formula & system & functional & remark & defect level (+1/0) above E$_{V}$ of a-HfO$_{2}$ [eV] & defect level (0/-1) above E$_{V}$ of a-HfO$_{2}$ [eV] \\
\hline
hydrogen interstitial close to the amorphous HfO$_{2}$/amorphous SiO$_{2}$ interface & 3.4 Å deep in the amorphous SiO$_{2}$ measured from interface #1, number of bonds: 1 to O for charge +1 e, 1 to Si for charge -1 e & DFT (r2SCAN) & one site in one model; a metastable level in HSE06; the same calculation in HSE06 missed its lab check & 4.27 & 1.36 \\